amorphous SiO2 with 4.1 OH per nm², carrying the product of O-H* + Mo(MeCp)(CO)2(NO) → O-Mo(CO)2(NO)* + MeCpH, reaction Mo(CO)2(NO)* + H2 → MoH(CO)2(NO)* + H* (with that H on an atom that held the fragment), lateral cell area: 1.45 nm² by r2SCAN+rVV10 (remark: one patch of a glass that a learned potential made; the slab has a lower form) → Bader charge of the reacting O atom at the transition state -1.48 e, Bader charge of the reacting Mo atom at the transition state 1.65 e
amorphous HfO2 with 6.7 OH per 100 Å² of surface, reaction O-H* + LaCp3 → O-La(C5H5)2* + CpH (LaCp3 = tris(cyclopentadienyl)lanthanum) at a full inhibitor layer of butanethiol (bound by BuSH + OH* → C4H9S* + H2O; 3.3 per nm²), lateral cell area: 1.19 nm² by r2SCAN+rVV10 (remark: one patch of a glass that a learned potential made; the inhibitors move aside, over an unknown barrier) → Bader charge of the reacting O atom at the transition state -1.27 e, Bader charge of the reacting H atom at the transition state 0.40 e, Bader charge of the reacting La atom at the transition state 1.92 e, Bader charge of the reacting C atom at the transition state -0.20 e